Calculated properties

PBEsol gives Cu<sub>2</sub>K<sub>4</sub>RaRb<sub>5</sub>Sb<sub>4</sub> (space group Cm, monoclinic) (intermediate pair configuration) a shortest distance between the two Ra atoms of 5.975 Å.